TlPd2Se3 (space group P-3m1) | DFT (r2SCAN) | shear modulus 16 GPa | modulus of elasticity 40 GPa
cristobalite-type BAsO4 (space group I-4) | fully quasi-harmonic phonons in HSE06 (with r2SCAN's k-mesh correction) | directionally averaged coefficient of linear thermal expansion at room temperature from HSE06 within the full quasiharmonic approximation 4.9 ppm/K
IrP3O9 (space group P-1) | hybrid DFT (HSE06) | theoretical band gap E_g 4.29 eV
Sc2Fe3Al (space group R-3m), (0001) slab | DFT (r2SCAN) | surface energy per unit area 1.91 J m⁻²
Li2SiO3 (space group Cmc21) | r2SCAN+rVV10 | crystal density 2.58 g/cc | energy relative to competing phases -45 meV per atom | E_coh per atom 5.53 eV atom⁻¹; vs experiment: density = 2530 kg/m³ (298 K, theoretical density)
PbNi2InO6 (space group R3) | DFT (r2SCAN) | second-highest principal plasma energy divided by the highest 0.87 | integrated solar absorptance A_sol of an optically flat surface 75 % | T_vis (daylight, 200 nm thick film) 1 % | localized surface plasmon resonance quality factor −ε_1/ε_2 at 555 nm 0.00 | 555 nm reflectivity 26 % | absolute reflectance anisotropy between polarizations at 555 nm 8 points
Mg4TeSe3 (space group R3m) | DD-r2SCANH with spin-orbit coupling | theoretical band gap E_g 3.02 eV
Nb2RuB2 (space group P4/mnc) | DFT (r2SCAN) | width of the hyperbolic energy window 0.00 eV | C* value in CIELAB colour space 2 | color coordinate L* 77 | colour coordinate a* 2 | b* (yellowness/blueness) 1 | minimum plasma frequency over polarization directions 3.07 eV
Li11TiP5 (space group Cm) | DFT (PBEsol) | bulk modulus B 41 GPa
InS (space group P63/mmc) | r2SCAN+rVV10 | bulk modulus B 32 GPa
delta-WN | DFT (r2SCAN) | width of the hyperbolic energy window 0.00 eV | C* value in CIELAB colour space 26 | color coordinate L* 83 | colour coordinate a* 7 | b* (yellowness/blueness) 25 | minimum plasma frequency over polarization directions 8.37 eV
Na2HgO2 (space group I4/mmm) | hybrid DFT (HSE06) | theoretical smallest direct band-gap energy E_g,dir 3.04 eV
CdBe2Se3 (space group Cc) | strained cells' levels (r2SCAN, without spin-orbit coupling) | hole deformation potential Ξ_h 1.7 eV
MnCr2S4 (space group C2/m) | DFT (r2SCAN) | mean linear thermal expansion coefficient at room temperature within the full quasi-harmonic approximation (r2SCAN) 11.1 ppm/K | absolute ratio of negative- to positive-Grüneisen mode contributions to thermal expansion at room temperature, calculated with r²SCAN 0.00 %
Sc4Se3S (space group Cmmm) | DFT (r2SCAN) | minimum plasma frequency over polarization directions 2.96 eV | second-highest principal plasma energy divided by the highest 0.79 | integrated solar absorptance A_sol of an optically flat surface 44 % | T_vis (daylight, 10 nm thick film) 65 % | localized surface plasmon resonance quality factor −ε_1/ε_2 at 633 nm 0.90 | 633 nm reflectivity 60 %
NbMo4 (space group R-3m), (10-11) slab | DFT (r2SCAN) | surface energy per unit area 3.31 J m⁻²